Calculated properties

r2SCAN+U+rVV10 predicts that AsFe2I8 [Cm, #8] has an occupied I 5p band center relative to the valence band maximum of -1.81 eV.

r2SCAN+rVV10 predicts that La6Ga2NF [Fm-3m] has a La-site Vzz of -7.89 ×10²¹ V/m², an asymmetry parameter of the electric field gradient at La of 0.00, a La quadrupolar coupling magnitude of 39.3 MHz, a La NQR frequency ν_NQR (highest line) of 8.42 MHz, a Ga-site Vzz of 0.00 ×10²¹ V/m² and a N-site Vzz of 0.00 ×10²¹ V/m².

r2SCAN+U predicts that CrPO4 [P-1] has an energy offset ΔE to the next same-spin valence band of 0.21 eV.

r2SCAN meta-GGA gives CaRh2GaGe [P4/nmm] an Im ε_inter at ħω = 3 eV of 9.7 and an Im ε_inter at ħω = 5 eV of 4.9.

r2SCAN meta-GGA predicts that SrPdF5 [C2/c] has an average electron effective mass of 3.50 m_e.

r2SCAN+U gives ilmenite-type MnO3V [P-1, #2] an effective mass of electrons at an angle of 12° to the crystallographic b axis of 3.9 m_e, an electron m* at 18° relative to [1−11] of 10 m_e and an effective mass of electrons at an angle of 21° to the normal of the (100) plane of 24 m_e.

r2SCAN+rVV10 predicts that ordered Rb0.5Na0.5TlBr2 [P2/m, #10] has an average electron effective mass of 0.62 m_e.

r2SCAN meta-GGA gives Pt6SnY [P4/mmm, #123] a B0 of 202 GPa.

HSE06 hybrid DFT gives PuHBr2 [P63/mmc] a calculated direct gap Eg^dir of 3.15 eV.

r2SCAN meta-GGA gives YAgZn11 [C2/m] a formation energy per atom of -0.19 eV/atom.

r2SCAN+U gives ordered Zr0.5Ti0.5F3 [R-3m, #166] a Ti quadrupolar coupling magnitude of 32.6 MHz, a Ti NQR frequency ν_NQR (highest line) of 6.97 MHz, a F-site Vzz of 5.72 ×10²¹ V/m² and an asymmetry parameter of the electric field gradient at F of 0.12.

r2SCAN meta-GGA predicts that Ca2CuSi3 [Fmmm, #69] has a reflectance at 450 nm of 43 %, a reflectance at 550 nm of 42 %, a reflectance at 633 nm of 41 % and a reflectance at 650 nm of 40 %.